Crystal; Space group; Method; Result
C15 TaCo2; Fd-3m; DFT (r2SCAN); "interband ε2 (3 eV) 20; interband ε2 (5 eV) 9.7"
YAuGa; Pnma, orthorhombic; DFT (r2SCAN); "interband ε2 (3 eV) 10; interband ε2 (5 eV) 8.8"
PdAu3Bi4; Pmm2, orthorhombic; DFT (r2SCAN); "interband ε2 (0.5 eV) 89; interband ε2 (0.75 eV) 51; interband ε2 (1 eV) 36; interband ε2 (1.25 eV) 31; interband ε2 (1.5 eV) 31; interband ε2 (2 eV) 21"
HfTaC2; P4/mmm; DFT (r2SCAN); "interband ε2 (3 eV) 8.3; interband ε2 (5 eV) 11"
Gd2Co2Al; Immm, orthorhombic; DFT (r2SCAN); "interband ε2 (3 eV) 12; interband ε2 (5 eV) 6.2"
LaRh3Cu2; P6/mmm, hexagonal; DFT (r2SCAN); "interband ε2 (3 eV) 12; interband ε2 (5 eV) 6.7"
Hf2Pd3Pt3; Pmmm, orthorhombic; DFT (r2SCAN); "interband ε2 (3 eV) 30; interband ε2 (5 eV) 9.6"
Yb4As3; I-43d, cubic; DFT (r2SCAN); "interband ε2 (3 eV) 16; interband ε2 (5 eV) 7.6"